Simulation summary

compound	symmetry	case	functional	remark	result
MoZn3	P63/mmc	(0001) slab, 6.6 Å thick film	r2SCAN	-	average nearest-neighbor distance ⟨d_NN⟩ 2.618 Å; film thickness measured between the outermost atomic centers 4.630 Å; smallest interatomic separation 2.570 Å
InGaS2	C2/c	(010) surface, 11.9 Å film	r2SCAN	-	average nearest-neighbor distance ⟨d_NN⟩ 2.455 Å; film thickness measured between the outermost atomic centers 10.28 Å; smallest interatomic separation 2.255 Å
lead sulphide	P63/mmc	(11-20) slab, 12.2 Å thick film	PBEsol	-	average nearest-neighbor distance ⟨d_NN⟩ 2.785 Å; film thickness measured between the outermost atomic centers 10.06 Å; smallest interatomic separation 2.753 Å
CrIr5	Amm2	(110) slab, 6.9 Å thick film	PBEsol	-	average nearest-neighbor distance ⟨d_NN⟩ 2.545 Å; film thickness measured between the outermost atomic centers 5.434 Å; smallest interatomic separation 2.462 Å
ZrSnSe4	Imm2	isolated sheet, 2L	r²SCAN+rVV10	-	average nearest-neighbor distance ⟨d_NN⟩ 2.588 Å; thickness between the outermost atoms 11.94 Å; mean interlayer d-spacing 7.562 Å
Y2FeCo3	P63/mmc	(10-10) slab, 4.4 Å thick film	PBEsol	-	average nearest-neighbor distance ⟨d_NN⟩ 2.471 Å; film thickness measured between the outermost atomic centers 3.287 Å; smallest interatomic separation 2.244 Å
Mg2Zn2S3Te	Cm	(010) slab, 6.0 Å thick film	HSE06	-	average nearest-neighbor distance ⟨d_NN⟩ 2.369 Å; film thickness measured between the outermost atomic centers 4.835 Å; smallest interatomic separation 2.269 Å
Co3Ag3Cu	R3m	(11-20) surface, 5.3 Å film	PBEsol	-	average nearest-neighbor distance ⟨d_NN⟩ 2.442 Å; film thickness measured between the outermost atomic centers 4.287 Å; smallest interatomic separation 2.235 Å
CuPtSb	Cmce	(110) slab, 9.8 Å thick film	r2SCAN	-	average nearest-neighbor distance ⟨d_NN⟩ 2.591 Å; film thickness measured between the outermost atomic centers 8.195 Å; smallest interatomic separation 2.534 Å
Mg2IrZn2	C2/c	(001) slab, 9.9 Å thick film	r2SCAN	-	average nearest-neighbor distance ⟨d_NN⟩ 2.595 Å; film thickness measured between the outermost atomic centers 8.696 Å; smallest interatomic separation 2.462 Å
Cs4ZnAs2	R-3m	(11-20) slab, 15.4 Å thick film	HSE06	-	average nearest-neighbor distance ⟨d_NN⟩ 3.051 Å; film thickness measured between the outermost atomic centers 12.90 Å; smallest interatomic separation 2.310 Å
ZrTaC	C2/m	(110) slab, 12.1 Å thick film	r2SCAN	-	average nearest-neighbor distance ⟨d_NN⟩ 2.173 Å; film thickness measured between the outermost atomic centers 11.36 Å; smallest interatomic separation 2.070 Å
LaAgZn2	Pnma	(001) slab, 10.2 Å thick film	r2SCAN	-	average nearest-neighbor distance ⟨d_NN⟩ 2.720 Å; film thickness measured between the outermost atomic centers 8.420 Å; smallest interatomic separation 2.555 Å
CaCu9Cd2	P4/mbm	(100) surface, 4.1 Å film	r2SCAN	-	average nearest-neighbor distance ⟨d_NN⟩ 2.510 Å; film thickness measured between the outermost atomic centers 2.524 Å; smallest interatomic separation 2.394 Å
In3GaSe3S	Pmc21	isolated sheet, layer count 1	HSE06+D3	-	average nearest-neighbor distance ⟨d_NN⟩ 2.521 Å; thickness between the outermost atoms 5.205 Å; lattice parameter a 3.914 Å; cell length b 6.780 Å
MgYAuCu	-	(110) film, about 7 Å thick, with Pd for the outermost Au	PBEsol	-	average nearest-neighbor distance ⟨d_NN⟩ 2.783 Å; thickness between the outermost atoms 4.853 Å; separation between a replacement atom and the closest atom in the rest of the thin film 2.710 Å
ZrCr6Ge6	P6/mmm	(10-11) surface, 3.8 Å film	r2SCAN	-	average nearest-neighbor distance ⟨d_NN⟩ 2.331 Å; film thickness measured between the outermost atomic centers 4.692 Å; smallest interatomic separation 2.126 Å
rubidium nickel tribromide	P63/mmc	(11-20) slab, 14.5 Å thick film	HSE06	not the ground state	average nearest-neighbor distance ⟨d_NN⟩ 2.741 Å; film thickness measured between the outermost atomic centers 14.43 Å; smallest interatomic separation 2.502 Å
FeCo2Al8	Immm	(001) surface, 10.6 Å film	PBEsol	not the ground state	average nearest-neighbor distance ⟨d_NN⟩ 2.416 Å; film thickness measured between the outermost atomic centers 9.170 Å; smallest interatomic separation 2.325 Å
In2Ga2N3As	Cm	(010) slab, 8.5 Å thick film	PBEsol	-	average nearest-neighbor distance ⟨d_NN⟩ 2.039 Å; film thickness measured between the outermost atomic centers 8.419 Å; smallest interatomic separation 1.862 Å
PtGeSb	P21/c	(001) slab, 5.8 Å thick film	PBEsol	-	average nearest-neighbor distance ⟨d_NN⟩ 2.463 Å; film thickness measured between the outermost atomic centers 2.926 Å; smallest interatomic separation 2.408 Å
Y5AuSe4	I4/m	(100) surface, 18.1 Å film	r2SCAN	-	average nearest-neighbor distance ⟨d_NN⟩ 2.831 Å; film thickness measured between the outermost atomic centers 17.62 Å; smallest interatomic separation 2.728 Å
Pt3Cu2In	Cmmm	(010) surface, 12.1 Å film	r2SCAN	-	average nearest-neighbor distance ⟨d_NN⟩ 2.616 Å; film thickness measured between the outermost atomic centers 10.45 Å; smallest interatomic separation 2.558 Å
TiRh2	-	(010) thin film, ~8 Å thick, outermost Rh replaced by Ni	PBEsol	-	average nearest-neighbor distance ⟨d_NN⟩ 2.371 Å; thickness between the outermost atoms 5.987 Å; separation between a replacement atom and the closest atom in the rest of the thin film 2.310 Å
In2AlAs3	C2221	(110) surface, 16.9 Å film	PBEsol	-	average nearest-neighbor distance ⟨d_NN⟩ 2.550 Å; film thickness measured between the outermost atomic centers 15.53 Å; smallest interatomic separation 2.455 Å
Zr3SSe5	P31m	isolated sheet, 2L	HSE06+D3	-	average nearest-neighbor distance ⟨d_NN⟩ 2.626 Å; thickness between the outermost atoms 9.472 Å; mean interlayer d-spacing 6.318 Å
Mg3PtAu2	P4/mmm	(101) slab, 9.1 Å thick film	r2SCAN	-	average nearest-neighbor distance ⟨d_NN⟩ 2.706 Å; film thickness measured between the outermost atomic centers 7.921 Å; smallest interatomic separation 2.615 Å
Au3In2Bi2	C2/m	(001) slab, 17.2 Å thick film	r2SCAN	-	average nearest-neighbor distance ⟨d_NN⟩ 2.826 Å; film thickness measured between the outermost atomic centers 15.90 Å; smallest interatomic separation 2.789 Å
MgY5Sc4	P4/mmm	(101) surface, 10.2 Å film	PBEsol	-	average nearest-neighbor distance ⟨d_NN⟩ 3.195 Å; film thickness measured between the outermost atomic centers 9.263 Å; smallest interatomic separation 2.980 Å
MgNiO3	Pnma	(100) slab, 10.2 Å thick film	r2SCAN	-	average nearest-neighbor distance ⟨d_NN⟩ 1.858 Å; film thickness measured between the outermost atomic centers 9.336 Å; smallest interatomic separation 1.745 Å
VPt4Pd2	C2/m	(110) surface, 10.5 Å film	r2SCAN	-	average nearest-neighbor distance ⟨d_NN⟩ 2.567 Å; film thickness measured between the outermost atomic centers 9.598 Å; smallest interatomic separation 2.399 Å
Ti3Ir2CuGaAl2	Amm2	(010) surface, 18.6 Å film	r2SCAN	-	average nearest-neighbor distance ⟨d_NN⟩ 2.552 Å; film thickness measured between the outermost atomic centers 16.89 Å; smallest interatomic separation 2.469 Å